{"compound": "SrInGeH", "space_group": "P3m1", "method": "r2SCAN", "formation energy [eV per atom]": -0.50}
{"compound": "CsBSe₃", "space_group": "P2₁/c, #14", "method": "r2SCAN", "formation energy [eV per atom]": -0.70}
{"compound": "In₂TlPd₂", "space_group": "P-3m1, #164", "method": "r2SCAN", "formation energy [eV per atom]": -0.39}
{"compound": "CaPt", "space_group": "R-3m", "method": "r2SCAN+rVV10", "formation energy [eV per atom]": -0.67}
{"compound": "Cu₂LaGe₂", "space_group": "I4/mmm, #139", "method": "r2SCAN", "formation energy [eV per atom]": -0.60}
{"compound": "Ta₃O₆N", "space_group": "C2/m, #12", "method": "r2SCAN+rVV10", "formation energy [eV per atom]": -2.77}
{"compound": "VSe₂Br₂", "space_group": "P-1, #2", "method": "r2SCAN+rVV10", "formation energy [eV per atom]": -0.74}
{"compound": "ZrMoO5", "space_group": "C2/c", "method": "r2SCAN", "formation energy [eV per atom]": -2.71}
{"compound": "MoSc₂", "space_group": "P2₁/m, #11", "system": "ISPIN = 1", "method": "r2SCAN", "formation energy [eV per atom]": 0.20}
{"compound": "Hg8Cd3TiTe12", "space_group": "P1", "method": "r2SCAN+rVV10", "formation energy [eV per atom]": -0.27}
{"compound": "Ni₅P", "space_group": "C2/m, #12", "method": "r2SCAN", "formation energy [eV per atom]": -0.23}
{"compound": "Y₂PI₂", "space_group": "R-3m, #166", "method": "r2SCAN+D4", "formation energy [eV per atom]": -1.77}